Computed values

- amorphous InGaZnO4, O atom (of a hydroxyl; neighbours In at 2.23 Å (which has 5 O), In at 2.28 Å (6 O), In at 2.52 Å (6 O); H at 0.974 Å; 0.97 Å from the defect) at interstitial H (charge +1; as a hydroxyl; nearest metals In at 2.4 Å, In at 2.6 Å, Ga at 2.9 Å, In at 3.0 Å and Ga at 3.1 Å): LAK ΔSCF on r2SCAN geometries (remark: a learned potential made the glass; without the cell's charged background, about 0.2 eV higher per unit of positive charge) O 1s binding energy relative to the average for oxygen in the defect-free film 1.61 eV
- In-Ga-O in the amorphous phase (In:Ga at. ratio 1:1), In atom (with a share of the trapped electrons; neighbours O at 2.16, 2.20, 2.24, 2.25 and 2.30 Å; nearest metal Ga at 2.95 Å; 3.12 Å from the defect) at an O vacancy holding one H (charge -1; as H on metal; the missing O was bonded to 1 In and 2 Ga; nearest metals Ga at 1.9 Å, Ga at 2.0 Å, In at 2.2 Å, In at 3.1 Å and Ga at 3.2 Å): HSE06 on r2SCAN geometries (remark: such values missed their lab check, which had only other elements; a learned potential made the glass; it may ionize in a larger cell; metals trap two of the electrons, and in HSE06 such forms are almost never as stable as charge +1) quadrupole coupling constant C_Q of ¹¹⁵In -172 MHz, asymmetry parameter of the nuclear quadrupole interaction 0.43
- amorphous 2:3:1 indium-gallium-zinc oxide, Ga atom (bonded to 5 O; 3.91 Å from the defect) at an O vacancy (charge 0; the missing O was bonded to 1 In, 1 Ga and 1 Zn; nearest metals Ga at 1.4 Å, Zn at 2.0 Å, In at 2.0 Å, In at 3.3 Å and Zn at 3.4 Å): DFT (r2SCAN) (remark: such values missed their lab check; a learned potential made the glass) quadrupole interaction constant C_Q of the ⁷¹Ga nucleus -9.0 MHz, asymmetry parameter of the nuclear quadrupole interaction 0.30
- gas-phase reaction WOF4(OH2) → WOF4 + H2O: ωB97M(2)//PBE0-D3(BJ) (remark: this method missed its lab check) bond strength as the dissociation enthalpy at T = 298 K 73.4 kJ/mol
- amorphous HfO2 with 6.7 OH per nm², reaction O-H* + HfI4 → O-HfI3* + HI, 1.19 nm² cell, gas at 10 Pa: transition-state theory on rev-vdW-DF2//r2SCAN+rVV10 (remark: this method missed its lab check on sticking probabilities; one patch of a glass that a learned potential made; with estimated vibrations) log10(r_net / s⁻¹) per site at 150 °C, competing reactions neglected 4.0, log10(r_net / s⁻¹) per site at 250 °C, competing reactions neglected 3.9, log10(r_net / s⁻¹) per site at 350 °C, competing reactions neglected 3.9, log10(r_net / s⁻¹) per site at 450 °C, competing reactions neglected 3.9
- cubic MgO (magnesium oxide) (space group Fm-3m, #225), decohesion between adjacent (210) planes, magnesium and oxygen in the top layer of each fracture surface, split between planes spaced 0.94 Å apart: DFT (r2SCAN) decohesion stress at 1.05 Å opening without atomic relaxation 21.6 GPa, decohesion stress at 1.4 Å opening without atomic relaxation 15.0 GPa, decohesion stress at 1.9 Å opening without atomic relaxation 8.14 GPa, decohesion stress at 2.6 Å opening without atomic relaxation 3.25 GPa, decohesion stress at 3.6 Å opening without atomic relaxation 0.76 GPa
- amorphous 4:2:3 indium-gallium-zinc oxide, In atom (bonded to 5 O; to 4 O without the defect; 2.74 Å from the defect) at interstitial H (charge -1; as a hydroxyl; nearest metals Zn at 2.3 Å, Ga at 2.3 Å, Zn at 2.6 Å, Zn at 2.7 Å and In at 2.7 Å): DFT (r2SCAN) (remark: such values missed their lab check, which had only other elements; a learned potential made the glass; metals trap two of the electrons, and in HSE06 such forms are almost never as stable as charge +1) quadrupole coupling constant C_Q of ¹¹⁵In 151 MHz, asymmetry parameter of the nuclear quadrupole interaction 0.25
- isolated Pd atom on a suspended pristine 1H-MoS2 monolayer: HSE06+rVV10 on r2SCAN+rVV10 geometries (remark: the same calculation in r2SCAN+rVV10 missed its lab check; the top is a crossing of two electronic states) ETS (through-sheet penetration, free atom = 0) 3.17 eV
- otherwise H-covered Si(110), reaction Si3H8(g) → Si2H5* + SiH3* (dissociative adsorption) at two bonded surface atoms (bare Si and bare Si), 1.25 nm² cell: transition-state theory on r2SCAN+rVV10 (remark: this method missed its lab check on barriers; a lower path may exist) log10 of the rate in s⁻¹ per unoccupied site for gas-phase reactant at 1 Torr crossing the barrier at 400 °C 1.5, log10 of the rate in s⁻¹ per unoccupied site for gas-phase reactant at 1 Torr crossing the barrier at 600 °C 1.2, log10 of the rate in s⁻¹ per unoccupied site for gas-phase reactant at 1 Torr crossing the barrier at 800 °C 1.1, log10 of the rate in s⁻¹ per unoccupied site for gas-phase reactant at 1 Torr crossing the barrier at 1000 °C 1.1, log10 of the rate constant in s⁻¹ from the adsorbed state at 400 °C 9.6, log10 of the rate constant in s⁻¹ from the adsorbed state at 600 °C 10.2
- Tc + Bi system (two neutral atoms in free space), pair energy minus the sum of the isolated-atom energies, lowest state found: scalar-relativistic CCSD(T) (remark: not checked against measurements) pair interaction energy at an interatomic distance of 1.1 Å 202.4 eV
- a single Bi adatom on Cu(111), unreacted with the surface: DFT-PBEsol (remark: the same calculation in r2SCAN+rVV10 missed its lab check) energy required to remove the adatom from the surface to vacuum as a free atom 3.26 eV
- Ga2O3 (amorphous), O atom (neighbours Ga at 1.86 Å (which has 4 O), Ga at 1.93 Å (3 O), Ga at 1.96 Å (6 O); 3.17 Å from the defect) at interstitial H (charge 0; as a hydroxyl; nearest metals Ga at 2.4 Å, Ga at 2.6 Å, Ga at 2.6 Å, Ga at 3.2 Å and Ga at 3.2 Å): DFT (r2SCAN) (remark: a learned potential made the glass; this form is never the stable one in HSE06) spin-up minus spin-down s-electron count in the atomic PAW sphere 0.013 electrons, p-orbital spin population in the atom's PAW sphere 0.053 electrons
- tetragonal GaZr (space group I41/amd, #141), r2SCAN-optimized geometry: hybrid DFT (HSE06) ρ₀λ product along a (constant mean free path approximation) 15.6 ×10⁻¹⁶ Ω m², product of bulk resistivity and electron mean free path for current along c, with constant mean free path 44.6 ×10⁻¹⁶ Ω m², resistivity-mean free path product ρλ in the constant-λ approximation (from the orientationally averaged conductivity) 20.0 ×10⁻¹⁶ Ω m²
- Ru_3 on clean Ge(100)-p(2×2) with buckled dimers, putative global minimum, including any reaction with the surface: DFT-PBEsol (remark: the same calculation in r2SCAN+rVV10 missed its lab check; may include a change of the surface itself; an atom lies within the surface; it reacts with the surface, and a lower structure may well be missing) E_form per atom (vs. bulk metal) 0.48 eV, per-atom atomisation energy of the adsorbed cluster into gas-phase atoms, leaving the clean slab 7.29 eV
- CH3CH2CH2CH2/C49-TiSi2(021) (Si-terminated, a < c < b): rev-vdW-DF2 shortest C-Si distance (adsorbate C, surface Si) 1.93 Å, shortest H-Ti distance (adsorbate H, surface Ti) 2.10 Å, longest C-C bond length in the adsorbate 1.54 Å
- amorphous 1:3:2 indium-gallium-zinc oxide, Ga atom (bonded to 4 O at 1.81 to 1.92 Å), quenched, defect-free, sample ID 1: DFT (r2SCAN) (remark: such values missed their lab check; a learned potential made the glass) quadrupole interaction constant C_Q of the ⁷¹Ga nucleus -14.6 MHz, asymmetry parameter of the nuclear quadrupole interaction 0.47